Calculated properties

Formula; Symmetry; System; Theory; Remark; Result
CdPSSe2; C2/m; -; rVV10; doubtful; hole mass (harmonic mean over directions) 0.675 m_e
Li2Se2Sr; P-3m1; -; DFT-PBEsol; -; "hole mass (harmonic mean over directions) 0.502 m_e; shear modulus (Hill average) 27.22 GPa; Young's modulus (Hill average) 66.38 GPa; elastic constant C11 72.26 GPa; elastic constant C12 19.04 GPa"
Br2O4Sn3Te; Amm2; -; MS0; -; hole mass (harmonic mean over directions) 0.745 m_e
BiCa2KO5; Immm; -; DFT-PBEsol; doubtful; hole mass (harmonic mean over directions) 2.158 m_e
Br3CeCs2I3; P1; -; DFT (r2SCAN); doubtful; hole mass (harmonic mean over directions) 1.618 m_e
AuInTe2; Pccm; -; r2SCAN+D3(BJ); -; hole mass (harmonic mean over directions) 0.395 m_e
BiTe2; C2/m; sheet, 3 layers; r2SCAN+D3(BJ); -; hole mass (harmonic mean over directions) 0.153 m_e
As4BeSn2Zn; I-4; -; r2SCAN+SOC; -; hole mass (harmonic mean over directions) 0.116 m_e
PtS6SnTi; R3; 2D slab, 2-layer slab; HSEsol; -; hole mass (harmonic mean over directions) 0.468 m_e
BeMgO4Zn2; I-42m; -; DFT (r2SCAN); -; hole mass (harmonic mean over directions) 0.927 m_e
Bi4O10SiSn; Cm; -; DFT-PBEsol; -; "hole mass (harmonic mean over directions) 1.432 m_e; median energy of the optical transitions 6.454 eV"
BaMg2NO8P; P3; -; DFT (LDA); doubtful; hole mass (harmonic mean over directions) 1.832 m_e
Ge5Se8Sn3; Cm; -; r2SCAN+rVV10; -; "hole mass (harmonic mean over directions) 0.430 m_e; energy of mixing from SnSe and GeSe in the Pnma structure 6.865 meV/atom"
Cu2MgSe4Si; I-42m; -; GAM; -; hole mass (harmonic mean over directions) 0.408 m_e
Br12GePb4Sn; C2/m; -; r2SCAN+rVV10; -; hole mass (harmonic mean over directions) 1.788 m_e
Cl6Cu2Sn; R-3; -; MGGAC; doubtful; hole mass (harmonic mean over directions) 5.884 m_e
Co2NbSb2Sc; Pmn2_1; -; DFT-PBEsol; doubtful; hole mass (harmonic mean over directions) 1.151 m_e
Cu4HfSe6Zr; Pm; -; r2SCAN+D3(BJ); doubtful; hole mass (harmonic mean over directions) 0.768 m_e
BrCl3Nb; C2/m; -; OFR2; doubtful; hole mass (harmonic mean over directions) 8.259 m_e
Al2AsGaSb2; I-4m2; -; DFT (r2SCAN); -; hole mass (harmonic mean over directions) 0.163 m_e
AgBSe2; I-42d; -; MS1; -; hole mass (harmonic mean over directions) 0.661 m_e
potassium fluorohafnate; P-62m; -; DFT (r2SCAN); doubtful; hole mass (harmonic mean over directions) 8.080 m_e
AlCa2NbO6; P2_1/c; -; DFT-PBEsol; doubtful; hole mass (harmonic mean over directions) 3.968 m_e
O6Ra2SbSc; Fm-3m; -; revTPSS; doubtful; hole mass (harmonic mean over directions) 1.293 m_e
Ga4AlP5; R3m; -; DFT-PBEsol; -; "hole mass (harmonic mean over directions) 0.231 m_e; shear modulus (Hill average) 51.66 GPa; Young's modulus (Hill average) 129.0 GPa; elastic constant C11 163.6 GPa; elastic constant C12 51.47 GPa"
Mg4O12Ti3Zr; P-1; -; DFT-PBEsol; -; "hole mass (harmonic mean over directions) 0.759 m_e; shear modulus (Hill average) 102.7 GPa; Young's modulus (Hill average) 260.5 GPa; highest zone-centre vibration of the computed cell 771.6 cm⁻¹; Poisson's ratio (Hill average) 0.268; longitudinal speed of sound in a polycrystal 8.707 km/s"
PdSnS; P213; -; SCAN+rVV10; doubtful: the gap is so narrow that the bands may be inverted; hole mass (harmonic mean over directions) 0.395 m_e
MgHgSi2P4; I-4; -; DFT (LDA); -; "hole mass (harmonic mean over directions) 0.373 m_e; shear modulus (Hill average) 39.18 GPa; Young's modulus (Hill average) 102.4 GPa; elastic constant C11 128.6 GPa; elastic constant C12 69.38 GPa; elastic constant C13 71.96 GPa"
Cl4GaOTa; C2; 2D slab, 3-layer slab; rVV10; -; hole mass (harmonic mean over directions) 0.652 m_e
Rb2TeCl2Br4; I4/m; -; DFT (r2SCAN); -; hole mass (harmonic mean over directions) 1.392 m_e
Mo3TeSSe4; Cm; -; GFN1-xTB (tight binding); doubtful: it relaxed to a cell whose proportions differ from the given one's by over 8%; "hole mass (harmonic mean over directions) 1.029 m_e; shear modulus (Hill average) 36.67 GPa; Young's modulus (Hill average) 90.20 GPa; highest zone-centre vibration of the computed cell 338.4 cm⁻¹; Poisson's ratio (Hill average) 0.230"
AlAs2Ga3In2P4; C2; -; r2SCAN+SOC; -; "hole mass (harmonic mean over directions) 0.207 m_e; energy of mixing from InAl2P2As and InGa2P2As in the Imm2 structure -1.175 meV/atom"